{"formula": "O₁₂TeY₆", "sg": "R3̄, rhombohedral", "case": "Hᵢ", "xc": "r²SCAN, against HSE06's band edges", "distance of the deepest charge transition level from the closer band edge [eV]": 1.37, "donor level of interstitial hydrogen below the conduction-band minimum [eV]": 1.37}
{"formula": "spinel magnesium scandium selenide", "sg": "Fd3̄m, cubic", "case": "Hᵢ", "xc": "r²SCAN, against HSE06's band edges", "distance of the deepest charge transition level from the closer band edge [eV]": 0.51, "donor level of interstitial hydrogen below the conduction-band minimum [eV]": 0.51, "acceptor energy level EA measured from the top of the valence band [eV]": 1.52}